First-principles data

M'-type gadolinium orthotantalate, at 300 K / r2SCAN / phonon thermal conductivity along the a axis: 7.8 W m-1 K-1 / phonon thermal conductivity along b: 5.2 W m-1 K-1 / lattice thermal conductivity along the c axis: 8.0 W m-1 K-1
low-temperature monoclinic bismuth orthophosphate, at 300 K / r2SCAN / phonon thermal conductivity along the a axis: 1.7 W m-1 K-1 / phonon thermal conductivity along b: 1.4 W m-1 K-1 / lattice thermal conductivity along the c axis: 1.6 W m-1 K-1